Simulation summary

rMS-RPBEl predicts that NiNb2S4TeSe in P-1 (remark: doubtful: it includes the strain energy of another functional's geometry) has an energy of mixing ΔE_mix (reference states: NiNb2S4Se2 and NiNb2S4Te2, both in space group C2/m) of -2.107 meV per atom.